Simulation summary

Formula & Symmetry & Case & Method & Reflectance at 589 nm [%] & Refractive index at 589 nm & Extinction coefficient at 589 nm & Refractive index at 193 nm & Extinction coefficient at 193 nm \\
\hline
HfTi3Bi2P2 & P3m1 & - & r2SCAN & 46.41 & 3.359 & 2.464 & 1.558 & 2.225 \\
hexagonal Pt2Si3 & P63/mmc & uniaxially strained by +1% along [11-20] & LAK & 43.82 & 2.625 & 2.356 & 1.991 & 1.819 \\